Simulation summary

r2SCAN run on ZrSiO₄ (zirconium orthosilicate) in I4₁/amd, interstitial Hf diffusion, path: the lowest for long-range travel along one line, charge +4 (remark: a rival form or path lies close; not checked against measurements) finished: migration barrier at a hydrostatic volume change of -1.5% = 1.098 eV, migration barrier at a hydrostatic volume change of +1.5% = 0.988 eV, migration barrier at -2% biaxial strain in the (001) plane = 1.644 eV, migration barrier at -1% strain under uniaxial stress along [100] in the most favourable orientation = 1.236 eV, migration barrier at +1% strain under uniaxial stress along [100] in the most favourable orientation = 0.933 eV
LAK on r2SCAN geometries run on Ga-substituted ZnSe (F-43m, 3.12% Ga occupancy on the Zn site, 6.9×10²⁰ cm⁻³), periodic neutral impurities, r2SCAN lattice of the undoped host, spin-orbit coupling neglected (remark: not checked against measurements; its carriers are neither clearly free nor bound) finished: calculated mean energy of the majority-spin Ga s level in the gap (above the valence band edge) = 2.27 eV, calculated bottom of the majority-spin Ga s level in the gap (above the valence band edge) = 2.00 eV, calculated top of the majority-spin Ga s level in the gap (above the valence band edge) = 2.34 eV, filling of the majority-spin Ga s level in the gap = 97 %, share on Ga of the majority-spin Ga s level in the gap = 36 %
PBEsol run on Cu diffusion along the coherent interface of Al(111) with Ti-terminated TiN(111), coincidence-site match of 1:1 surface cells, θ = 0°, TiN strain -5.6%, -5.6% (remark: the same calculation in r2SCAN missed its lab check; an idealized interface) finished: segregation energy from its most stable site in bulk Al (negative if bound) = 0.02 eV
r2SCAN with HSE06 band edges run on zeta-niobia, Co_{Nb} (remark: a further charge may be stable; this method missed its lab check) finished: lowest stable charge = -3 e
PBEsol ΔSCF on r2SCAN+rVV10 geometries run on amorphous Ta₂O₅ with a surface OH density of 4.7 nm⁻², C atom (in C4H10Al; bonded to 3 H and C; C-C 1.54 Å) of the adsorbed product of the step O-H* + AlEt3 → O-AlEt2* + C2H6, coverage = 0.79/nm2 (remark: its lab check passed, but had no case like this; one small patch, and a learned potential made the glass; the surface is metastable, as it has a lower form; the product may have lower forms) finished: core-level C 1s binding energy (from the vacuum level of the adsorbate-free surface, calibrated to one measured line) = 288.71 eV
HSE06 run on AlN (aluminium nitride), V_{N}-Zn_{Al} pair, spin magnetic moments of 1 and 0 μB in charge states -1 and -2, respectively (remark: such energies were too low in their lab check) finished: vertical photoionization energy (electron release from charge -2) = 0.96 eV, vertical emission energy if radiative (hole capture at charge -2) = 4.63 eV
PBE0-D3(BJ)/SMD//B3LYP-D4 with no outer waters and a literature proton hydration energy run on reaction [Au(HSO₄)(H₂O)₃]²⁺ ⇌ [Au(HSO₄)(OH)(H₂O)₂]⁺ + H⁺ in aqueous solution, ligand, in any protonation state: sulfate (remark: the same calculation in ωB97M-V/SMD missed its lab check; the method's mean absolute error on like measurements is 4.1 log units) finished: pKa at 25 °C = -16.2
RPBE ΔSCF on r2SCAN+rVV10 geometries run on (2×2) phase of fcc-site O on Pt(111) at 1/4 ML coverage, C atom (in C5H5; bonded to H and 2 C, and to Pt of the surface; one of 3 alike) of the adsorbed product of the step RuCp2 → Ru(C5H5)* + C5H5*, coverage = 0.94/nm2 (remark: not checked against measurements; the program warned about the relaxation's electronic state; the product may have lower forms) finished: core-level C 1s binding-energy shift (relative to C bonded to H, 2 C and Ru in gaseous RuCp2, after adding the adsorbate-free surface's work function) = -0.67 eV
r2SCAN with a full core hole run on amorphous Ga-Zn oxide (Ga:Zn = 1:5), O atom (neighbours Ga at 1.88 Å (which has 4 O), Zn at 1.94 Å (4 O), Zn at 2.00 Å (4 O), Zn at 2.01 Å (4 O)), defect-free, quenched sample 7, 1 eV broadening, energy scale calibrated to ZnO's measured peak (remark: such values missed their lab check; a learned potential made the glass) finished: onset of the O K-edge absorption (where the cross-section reaches 0.25 Mb) = 532.94 eV, centroid of the O K-edge absorption (over 528 to 548 eV) = 538.67 eV, peak energy of the O K-edge absorption (the only peak) = 536.7 eV
LAK on r2SCAN geometries run on a-InGaZnO (In:Ga:Zn = 2:3:1), Zn atom (neighbours O at 1.96, 2.03, 2.03 and 2.09 Å; nearest metal Zn at 2.71 Å; 3.99 Å from the defect) at an O vacancy (charge +2; the missing O was bonded to 1 In and 2 Ga; nearest metals In at 2.0 Å, Ga at 2.3 Å, Ga at 2.5 Å, Ga at 3.5 Å and Ga at 3.7 Å) (remark: such values missed their lab check; a learned potential made the glass; includes a lasting rearrangement of the glass) finished: quadrupole coupling C_Q of ⁶⁷Zn = -17.6 MHz, field-gradient asymmetry η = 0.58
r2SCAN on HSE06 geometries run on HfO₂ (hafnium dioxide) in Pca2₁, F_{O}-C_{O} pair, charge 0, spin 1/2, on the O site with 3 Hf at a mean 2.10 Å and the O site with 4 Hf at a mean 2.18 Å, about C1 symmetry, nucleus: O with 4 Hf at 2.14 to 2.25 Å, 2.53 Å from the atom with the most spin (remark: this charge is never the stable one; the electron may be partly the host's own; in a test radical the isotropic part was over 25% off the all-electron value) finished: isotropic ¹⁷O hyperfine coupling a = -32.7 MHz, axial ¹⁷O hyperfine coupling b (A∥ = a + 2b) = -10.2 MHz
r2SCAN+rVV10 run on bare Mo(110), band of the wag of CH2 bonded to C and three Mo (mixed with the wag of CH2 bonded to C and two Mo; one mode per cell) at the reacting site after the step Et* → CH2=CH2* + H* (earlier: Et is adsorbed alone), 1.1 nm² cell (remark: not checked against measurements; the product may have lower forms) finished: infrared intensity (per cell, field normal to the surface) = 0.0 km/mol
r2SCAN run on CoSi₂ (cobalt disilicide) in Fm-3m, Nb_{Si} (remark: not checked against measurements) finished: solution energy (against bulk Nb and bulk Si) = 0.58 eV
LAK on r2SCAN geometries run on a-InGaZnO (In:Ga:Zn = 2:1:2), O atom (bonded to 2 In and 2 Zn; 2.92 Å from the defect) at interstitial H (charge +1; as a hydroxyl; nearest metals Zn at 2.4 Å, Zn at 2.5 Å, Zn at 2.5 Å, In at 2.6 Å and In at 3.0 Å) (remark: such values missed their lab check; a learned potential made the glass; includes a lasting rearrangement of the glass) finished: quadrupole coupling C_Q of ¹⁷O = 1.87 MHz
HSE06 ΔSCF on r2SCAN geometries run on 4H-carborundum, Mg_{Si}-As_{Si} pair, 4H polytype, charge -1, on the Si site with 4 C at 1.88 to 1.89 Å, atom: C with 2 Si at 1.83 to 1.84 Å, 1 As at 1.85 Å and 1 Mg at 2.09 Å, 1.8 Å from the defect (remark: such values missed their lab check) finished: core-level C 1s binding-energy shift (relative to the same site in the perfect crystal) = -0.81 eV, core-level C 1s binding-energy shift (relative to the mean over C's sites in the perfect crystal) = -0.83 eV
r2SCAN+rVV10 run on W_6/NiAl(110) (clean surface), minimum-energy configuration found, non-reacted with the surface (remark: this method missed its lab check; a larger cell may hold a lower, longer shape; rests on an intact structure that is metastable against reacting with the surface) finished: energy to detach one atom as an isolated adatom = 2.43 eV
r2SCAN run on oxygen vacancy near the a-Y₂O₃/a-SiO₂ interface, z = 1.7 Å into a-Y₂O₃ (z = 0 at interface 1), bonding neighbors: 4 Y (remark: one site in one model; a metastable level in HSE06; the glass itself may hold the carrier; the same calculation in HSE06 missed its lab check) finished: transition level above valence band of amorphous Y2O3 (+1/0) = 3.28 eV
r2SCAN run on interstitial Y in amorphous Ta₇₅Si₂₅, atom relaxed after insertion at the largest voids, unweighted mean over sites (remark: this method missed its lab check; a learned potential made the glass; single hops understate the barrier to diffusion) finished: barrier of the easiest single hop = 2.14 eV, solution energy at the easiest hop's saddle (against bulk Y) = 5.23 eV
r2SCAN run on HfSi₂ (hafnium disilicide) in Cmcm, free-standing [001] NW (diameter 1.54 nm), 42-atom Hf₁₄Si₂₈ repeat unit, axial transport at 300 K (remark: not checked against measurements; partly reconstructed from the ideal cut) finished: ballistic conductance = 5.68 G₀, ballistic conductance per cross-sectional area = 0.235 ×10¹⁵ S/m², ratio to the bulk's ballistic conductance per area = 0.564, ratio to the bulk's conductivity (at the same constant relaxation time) = 0.307
HSE06 on r2SCAN geometries run on a-InGaZnO (In:Ga:Zn = 1:4:1), Ga atom (bonded to 4 O; to 5 O without the defect; 2.23 Å from the defect) at interstitial H (charge -1; as a hydroxyl; nearest metals Ga at 2.2 Å, Ga at 2.7 Å, Ga at 2.7 Å, Ga at 2.8 Å and In at 3.0 Å) (remark: such values missed their lab check; a learned potential made the glass; metals trap two of the electrons, and in HSE06 such forms are almost never as stable as charge +1; includes a lasting rearrangement of the glass) finished: quadrupole coupling C_Q of ⁷¹Ga = 12.2 MHz
r2SCAN molecular dynamics run on bare Al(100), one impact of a neutral 25 eV Ar atom, incident along the normal, on a line that passes 1.06 Å from Al at the top and 1.96 Å from Al at the top, slab at 0 K, depths below the host's highest atom, negative above it (remark: one trajectory, not a mean) finished: depth of the projectile (at 36 fs) = -0.45 Å, depth of the projectile (at 49.9 fs) = 0.17 Å, depth of the projectile (at 131.7 fs) = 0.47 Å, depth of the projectile (at 201.9 fs) = -0.80 Å, depth of the projectile (at 229.1 fs) = -1.44 Å, depth of the projectile (at 283.7 fs) = -2.81 Å
PBEsol run on otherwise H-covered Si(110), band of the Si-H stretch of SiH bonded to three Si (2 modes per cell) at the reacting site before the step Br* + H* → HBr(g) (at two bonded surface atoms (Ge-Br and Ge-H)), 1.3 nm² cell (remark: not checked against measurements) finished: infrared intensity (per cell, field normal to the surface) = 7.7 km/mol
HSE06 run on 1T-hafnium disulphide, Pb_{Hf}, atoms exchanged with reservoirs of the pure elements (remark: a hybrid suits this metal reservoir poorly; not checked against measurements) finished: formation energy with Fermi level in mid gap = 5.96 eV, most stable charge with Fermi level in mid gap = -1 e, formation energy with Fermi level at valence band top (charge -1) = 6.89 eV, formation energy with Fermi level at valence band top (charge -2) = 7.84 eV
rev-vdW-DF2 run on Ru(dmbd)(CO) adsorbed on Al/Ru-terminated RuAl(110), dmbd: 2,3-dimethylbutadiene (remark: this method missed its lab check) finished: formation energy (against Ru(s), CH4(g), H2O(g) and H2(g)) = 5.52 eV
r2SCAN run on amorphous In-Ga-O with In:Ga = 3:1, O atom (bonded to 3 In and 1 Ga; 2.66 Å from the defect) at an O vacancy holding two H (charge 0; as two H on metals; the missing O was bonded to 2 In and 2 Ga; nearest metals Ga at 1.8 Å, In at 2.3 Å, Ga at 2.5 Å, In at 2.6 Å and Ga at 3.5 Å) (remark: not checked against measurements; a learned potential made the glass; with the core hole its sign may differ) finished: initial-state O 1s binding-energy shift (relative to its element's mean in the defect-free film) = 0.00 eV, initial-state O 1s binding-energy shift (relative to the same atom without the defect) = 0.03 eV
optB88-vdW//rev-vdW-DF2 run on Co(CH₂CHCH₂)(CO)₃ on Co(0001) (remark: the same calculation in rev-vdW-DF2 missed its lab check on binding energies; a ligand is bound by another atom than usual) finished: harmonic free energy of adsorption at 10 Pa (200 °C) = -1.08 eV, harmonic free energy of adsorption at 10 Pa (300 °C) = -0.78 eV, harmonic free energy of adsorption at 10 Pa (400 °C) = -0.48 eV
r2SCAN run on TiN (titanium mononitride) in Fm-3m, K diffusion via vacancies, on the Ti sublattice, in a pair with one Ti vacancy finished: Bader charge of K (in the lowest state) = 0.59 e, magnetic moment of K (in the lowest state) = 0 μB, relaxation volume (in the lowest state) = 6.8 Å³, shortest K-N distance (in the lowest state) = 2.31 Å
LAK on r2SCAN geometries run on 3C-SiC (space group F-43m) doped with 1.5×10²¹ cm⁻³ S occupying 3.12% of the C sites, periodic neutral impurities, r2SCAN lattice of the undoped host, spin-orbit coupling neglected (remark: the same calculation in HSE06 missed its lab check) finished: calculated change in the band gap (undoped host with as many electrons in jellium) = -0.103 eV, optical effective mass (undoped host with as many electrons in jellium) = 0.414 m_e, unscreened plasma energy (undoped host with as many electrons in jellium) = 3.17 eV
RPBE at r2SCAN's lattice run on alpha-aluminium oxide in R-3c, Cuᵢ-N_{O} pair, charge +1, C1 symmetry, atom: the defect's N, with 4 Al and 1 Cu as neighbours finished: single-atom (Einstein) wavenumber (stiffest axis, with all other atoms held, 80-site cell, one k-point) = 746 cm-1
r2SCAN+rVV10 run on clean (110) surface of Ta, reaction NMe2* → MeN=CH2* + H* (ligand's decomposition on a metal; following HNMe2 → NMe2* + H), periodic surface cell, 1.23 nm² (remark: the saddle may be that of another motion; the starting surface has a lower form) finished: zero-point correction to the activation barrier (from the start of the path) = -0.01 eV
HSE06 run on interstitial O near the interface of Al2O3 on cation-terminated In0.5Ga0.5As(001), 0.7 Å into the In0.5Ga0.5As from interface 2, the lower cation-terminated (001) face of In0.5Ga0.5As against Al2O3, bonded to 1 As + 1 In at charge +2, bonded to 1 Al + 1 Ga + 1 In at charge -2 (remark: one site in one model; the defect moves or rebonds away from this site; its depth differs with its charge) finished: net spin moment (charge state -1) = 1 μB, length of the O atom's shortest bond, to Al (charge state -1) = 1.765 Å, intrinsic atomic orbital (IAO) charge of the O atom (charge state -1) = -0.84 e, largest Hirshfeld spin of one atom, on As (charge state -1) = 0.60 μB
G0W0@ωB97X-D3(BJ)//ωB97X-D3(BJ) run on gaseous GeH2(OMe), name: dihydrido(methoxo)germanium (remark: not checked against measurements) finished: binding energy of occupied level 1 (counted from the highest, with levels of like energy grouped) = 8.5 eV, binding energy of occupied level 2 (counted from the highest, with levels of like energy grouped) = 10.8 eV, binding energy of occupied level 3 (counted from the highest, with levels of like energy grouped) = 11.3 eV, binding energy of occupied level 4 (counted from the highest, with levels of like energy grouped) = 11.8 eV, binding energy of occupied level 5 (counted from the highest, with levels of like energy grouped) = 12.3 eV, binding energy of occupied level 6 (counted from the highest, with levels of like energy grouped) = 12.7 eV